Task: estimate the r²SCAN result for W2Co6Al3Cu [I4mm] (remark: doubtful: the cells may be in different spin or electronic states, so their differences needn't come from the stated change).
Answer: mixing energy relative to WCo₃Al₂ and WCo₃Cu₂ in the P4/mmm structure 30.78 meV atom⁻¹